monoclinic PbCu₄SiS₄Se₂ [Cm, no. 8]
functional: r2SCAN
⟨dNN⟩ (Si site, 4-fold coordination): 2.244 Å